Simulation summary

PBEsol gives a neutral Mo vacancy in ordered Mo$_{0.5}$W$_{0.5}$Si$_{2}$ (Cmmm) (36-atom supercell) a mean outward shift of the defect site's first shell of neighbours of -0.042 Å and a largest shift of a host atom of 0.075 Å.
LDA predicts that CdZn$_{5}$S$_{3}$Se$_{3}$ (Cm) has a mean distance from S to its 4 nearest neighbours of 2.337 Å.
PBEsol gives a neutral V vacancy in VNbO4 (P-421m) (24-atom cell) a mean outward shift of the defect site's first shell of neighbours of 0.166 Å and a largest shift of a host atom of 0.276 Å.
PBE predicts that C substituting for N (site 1 of 3) in Ga5AlN6 (P31m) (16.7% C) has a computed widest gap near the Fermi level of 2.276 eV and a computed gap between filled and empty levels of 0.000 eV.
PBE gives the (010) Nb$_{3}$CN$_{2}$ surface (Immm) (6.6 Å thick layer) a surface energy of 1.39 J/m2.
HSE06@PBE gives a sheet of As2S3 (P-1) (1 layer) a computed smallest direct gap of 3.172 eV. When bulk As2S3 (phase not stated) is measured, the smallest direct gap is 2.8 eV (single crystal, absorption).
vdW-DF-C09 gives a 2D form of BaZrTe$_{6}$ (Amm2) (1L) a density of states within about 0.2 eV of the Fermi level of 0.387 states/eV per atom.
r²SCAN+rVV10 gives the (110) surface of tetragonal CrB (I41/amd) (6.1 Å film) (remark: doubtful) a work function of 5.12 eV. Experiment gives CrB (Cmcm) a work function of 3.03 eV (298 K).